Calculated properties

monoclinic ZrO2 (P21/c), Mn on Zr's site, charge +2, spin 1/2, about C1 symmetry, nucleus: Zr with 7 O at 2.03 to 2.33 Å, 3.94 Å from the atom with the most spin by r²SCAN on HSE06 geometries (remark: not checked against measurements; the ground state is unsure; may be spin-contaminated) -> quadrupolar coupling constant of ⁹¹Zr -46.5 MHz
hexagonal lanthanum oxide, Zr–H complex (Zr_La–Hᵢ), charge +1, spin 1/2, about C1 symmetry, nucleus: Zr with 5 O at 2.05 to 2.22 Å and 1 H at 2.42 Å, part of the defect, 2.42 Å from the atom with the most spin by DD-PBE0 on HSE06 geometries (remark: not checked against measurements; this charge is never the stable one) -> quadrupolar coupling constant of ⁹¹Zr -47.6 MHz
HfZrO₄ (HZO) (Pc, #7), Ga–Ta complex (GaHf–TaHf), polar orthorhombic phase, Hf and Zr in alternate (001) planes, charge -1, spin 1/2, about C1 symmetry, nucleus: Zr with 7 O at 2.03 to 2.29 Å, 3.44 Å from the atom with the most spin by DD-PBE0 on HSE06 geometries (remark: not checked against measurements) -> quadrupolar coupling constant of ⁹¹Zr -24.0 MHz
zircon-type ZrSiO₄, Al–H complex (Al_Si–Hᵢ), charge -1, spin 1/2, about C1 symmetry, nucleus: Zr with 8 O at 2.17 to 2.34 Å and 1 H at 2.49 Å, with the most spin by DD-PBE0 on HSE06 geometries (remark: not checked against measurements; this charge is never the stable one) -> quadrupolar coupling constant of ⁹¹Zr -59.7 MHz
alpha-alumina, N–Zr complex (NO–ZrAl), charge -1, spin 1/2, about C1 symmetry, nucleus: Zr with 1 N at 2.06 Å and 5 O at 2.07 to 2.22 Å, part of the defect and with the most spin by r²SCAN on HSE06 geometries (remark: not checked against measurements; the sign means little, as η is near 1) -> quadrupolar coupling constant of ⁹¹Zr -21.9 MHz
wurtzite aluminum nitride, Zr–vacancy complex (ZrAl–VAl), charge +1, spin 3/2, about Cs symmetry, nucleus: Zr with 5 N at 1.96 to 2.93 Å, part of the defect, 4.45 Å from the atom with the most spin by r²SCAN on HSE06 geometries (remark: the ground state is unsure) -> quadrupolar coupling constant of ⁹¹Zr -28.8 MHz, local spin population from Voronoi analysis -0.005 electrons